Computed values

Calculations on cyclo-C(CHCH₂)CHCHCHCH/CoAl(110) (Al/Co termination) with r²SCAN+rVV10//rev-vdW-DF2 (remark: the same calculation in rev-vdW-DF2 missed its lab check; the slab's lower magnetic state isn't used) yield an energy of formation from CH₄(g) and H₂(g) of 6.68 eV.
With rev-vdW-DF2, we obtain for HCO* → CO* + H* on the Si-terminated CoSi₂(111) surface (remark: this method missed its lab check) a forward activation barrier from the adsorbed reactant of 1.01 eV.